{"compound": "tetragonal SiO2", "space_group": "#141", "method": "rigid-ion Morse (force field)", "remark": "doubtful: it relaxed to a cell whose proportions differ from the given one's by over 8%", "energy relative to the P41212 structure [meV/atom]": 213.6}